With rev-vdW-DF2//r²SCAN+rVV10, we obtain for the reaction Si3H8(g) → Si3H7* + H* (dissociative adsorption) at the two atoms of one dimer (bare Si and bare Si) on clean Si(001)-(2×1) surface (2.36 nm² cell) (remark: r2SCAN+rVV10 missed its lab check on barriers; a lower path may exist) an activation energy from the adsorbed state of 0.29 eV, an apparent barrier referenced to separated reactants of -0.49 eV, a reverse activation barrier E_a(rev) of 1.96 eV and an energetic span δE, max(E_j − E_i) with state j after state i of 0.29 eV.